Simulation summary

formula; symmetry; system; method; remark; result
orthorhombic Ta2Co2GaSb; Pmc2_1; -; r2SCAN+rVV10; -; heat of formation -0.10 eV/atom
hexagonal LiIr; P-6m2; face: (0 0 1); DFT-r2SCAN; -; "Wulff-averaged surface energy 1.76 J m-2; dominant facet family's share of the equilibrium crystal shape (ECS) area 35 %; flatness of the equilibrium crystal shape 1.23; Wulff shape elongation 1; Wulff shape sphericity Ψ 0.96; formation energy ΔEf for a 5 nm crystallite -0.076 eV/atom"
Rb2In3Re5O20; I-4; -; DFT-r2SCAN; -; atomic volume 18.1 Å³/atom
monoclinic NaLaCuWO6; P2_1/m; -; DFT-HSE06; -; heat of formation -2.24 eV/atom
(001)-oriented tetragonal Ba10CuB5N12 surface; P4_2/mnm; -; DFT-r2SCAN; -; γ_surf 0.62 J m-2
trigonal Ra2P2S6; P31m; -; r2SCAN+rVV10; -; heat of formation -1.35 eV/atom
(2-1-11)-oriented trigonal Ti6ON2 surface; P-31m; -; RPBE; -; ΔE_H (RPBE) -1.25 eV
hexagonal Ti36SnSi17N18; P-6m2; -; DFT-r2SCAN; -; magnetic moment per atom 0.00 μ_B/atom
(01-15)-oriented rhombohedral Ta2WC3 surface; R-3m; -; DFT-r2SCAN; -; γ_surf 2.61 J m-2
monoclinic Mg2SnSe4; P2/m; -; r2SCAN+rVV10; -; atomic volume 23.2 Å³/atom
Cd3BeO4; P-43n; -; DFT-r2SCAN; -; "hydrogenic donor ionization energy ED 12.6 meV; donor Bohr radius 34.3 Å; static dielectric constant for point-charge screening 16.8"
CsSrSb; P4/nmm; -; r2SCAN+rVV10; -; atomic volume 47.2 Å³/atom
ZnBe2S3; Cc; -; DFT-r2SCAN; -; atomic volume 16.0 Å³/atom
(11-21)-oriented trigonal Zr6CO2 surface; P-31m; -; DFT-r2SCAN; -; WF 3.50 eV
(010)-oriented triclinic Sb3AsO6 surface; P-1; against: water; HSE06, as a correction to r2SCAN+rVV10; -; "ionisation potential at the HSE06 level 6.25 eV; HSE06 electron affinity 3.05 eV"
orthorhombic Sc2Fe3Co; Cmcm; -; DFT-r2SCAN; -; magnetic moment per atom 1.13 μ_B/atom
rhombohedral Ga3O(NO2)3(NO3)4; R3; -; DFT-r2SCAN; -; heat of formation -0.57 eV/atom
(021)-oriented monoclinic Li4Zn2InSbS8 surface; C2; -; r2SCAN+rVV10; "from the mean of two faces 1.7 eV apart; about 0.6 eV less on a face of like energy"; "ionisation potential from a semi-local functional 6.40 eV; EA (semi-local DFT) 4.81 eV"
MgMo2O7; Pa-3; -; DFT-r2SCAN; -; magnetic moment per atom 0.00 μ_B/atom
GeSi; I-4m2; -; DFT-r2SCAN; -; "theoretical density 3.91 g/cm^3; decomposition energy (negative if stable) 10 meV/atom; cohesive energy 4.26 eV/atom"
Ni7PtGa16S32; C2/m; -; r2SCAN+rVV10; -; atomic volume 19.5 Å³/atom
orthorhombic Mg2WMoN4; Pbcm; interstitial hydrogen atom (H(i)); DFT-r2SCAN; -; "binding energy Eb of one inserted H atom -2.82 eV; ΔV_rel(H_i) 4.2 Å^3; difference in total cell magnetic moment (with minus without one interstitial H atom) 1 μ_B"
(51-1)-oriented monoclinic CaMg2Mn2(CN2)5 surface; C2/m; against: CdTe; band alignment (HSE06, as a correction to r2SCAN+rVV10); -; "electron injection barrier from CdTe at the most stable face (HSE06) 2.87 eV; HSE06 hole injection barrier from CdTe at the lowest-energy surface -0.59 eV; HSE06 min(CBO, VBO) vs. CdTe -0.59 eV"
SiOS; Pnma; -; rev-vdW-DF2; -; heat of formation -1.73 eV/atom